DFT results

Q: What does DFT-r2SCAN give for the (01-12) surface of HfMnSb2 (P-3m1)?
A: The E$_{surf}$ is 0.8 J m-2.

Task: estimate the G₀W₀@r2SCAN result for Sr$_{2}$TeF$_{2}$ (P$\bar{3}$m1, #164).
Answer: calculated minimum direct gap minus fundamental gap from G0W0, excluding exciton binding 0.02 eV

Q: What does r2SCAN+U give for Ca$_{2}$Ni$_{3}$O$_{8}$ (C2/m, #12)?
A: The net spin moment is 0.0 μ_B/atom.

Q: What does DFT-r2SCAN give for the (010) surface of MgAl2SiN4 (Pmn21)?
A: The E$_{surf}$ is 2.1 J m-2.

Task: estimate the spin-polarised G₀W₀@HSE06 result for SrVO$_{3}$ (P4/mbm, #127).
Answer: separation between the conduction band edge and the lowest unoccupied d level in G₀W₀ starting from HSE06 0.00 eV

Q: What does the RPA on the bulk modulus (on r2SCAN's orbitals) give for Sr2OTe (P4/nmm)?
A: The RPA bulk modulus is 50 GPa.

Task: estimate the DFT-r2SCAN result for Co3Al (Fm-3m).
Answer: maximum magnetic moment on an individual atom 2.10 μ_B, μ$_{0M}$ 1.26 T, modulus of the electron spin polarization P(E$_{F}$) 58 % and magnetic energy difference ΔE = E$_{other}$ − E$_{FM}$ (lowest-energy other order) 95 meV per magnetic atom

Task: estimate the DFT-r2SCAN result for the (10$\bar{1}$4) surface plane of BaSrO$_{2}$ (R$\bar{3}$m, #166).
Answer: E$_{surf}$ 0.5 J m-2